DFT results

compound, space group, theory, volume [Å³ per atom]
SnS2, Fdd2, DFT (PBE), 31
BiSbTe3, P21/m, PBE+D3(BJ), 32
2H-WTe2, "P6_3/mmc, no. 194", rev-vdW-DF2, 25
InAgK2Cl6, "Fm-3m, no. 225", DFT (PBEsol), 27
AuCuSb2, P-3m1, DFT (PBE), 22
ordered Zr0.5Ti0.5Si, "Pmn2_1, no. 31", r2SCAN meta-GGA, 16
Cu2CdSnTe2S2, Fmm2, DFT (PBEsol), 25
GaIn5AsP2Sb3, "Pm, no. 6", DFT (PBEsol), 29